Q: What does DFT-r2SCAN give for Sc3SnC (Pm-3m)?
A: The width of the clear window above the lowest plasmon is 0.26 eV, the width of the hyperbolic range of photon energy is 0.00 eV, the chroma C* is 5, the lightness L* is 73, the redness a* is 0.00 and the yellowness b* is 5.